Simulation summary

Formula & Space group & Method & Result \\
\hline
Sr3ZnTa2O9 & P-3m1 & r2SCAN & magnitude of e²qQ/h at the Ta site 221 MHz; highest Ta NQR frequency 47.3 MHz \\
Ni3VSe3S & R3m & r2SCAN & magnitude of e²qQ/h at the S site 8.68 MHz; highest S NQR frequency 4.34 MHz \\
Ta2NbPt8 & C2/m & r2SCAN & magnitude of e²qQ/h at the Nb site 18.0 MHz; highest Nb NQR frequency 3.00 MHz \\
Mg6AlBi & Amm2 & r2SCAN & magnitude of e²qQ/h at the Bi site 87.7 MHz; highest Bi NQR frequency 13.6 MHz \\
RbCrP2Se3S4 & C2 & r2SCAN+rVV10 & magnitude of e²qQ/h at the Cr site 0.635 MHz; highest Cr NQR frequency 0.318 MHz; phosphorus electric field gradient (V_zz) 2.35 ×10²¹ V/m²; P-site field-gradient asymmetry parameter 0.38 \\
K2ZnGeBr6 & R3 & r2SCAN+rVV10 & magnitude of e²qQ/h at the Ge site 16.8 MHz; highest Ge NQR frequency 2.80 MHz \\
CuMgRhF6 & P42nm & r2SCAN & magnitude of e²qQ/h at the Mg site 3.44 MHz; highest Mg NQR frequency 1.01 MHz; rhodium electric field gradient (V_zz) 3.55 ×10²¹ V/m²; Rh-site field-gradient asymmetry parameter 0.32 \\
Ca2Pd4GaSb3 & P-4m2 & r2SCAN & magnitude of e²qQ/h at the Ga site 18.7 MHz; highest Ga NQR frequency 9.37 MHz \\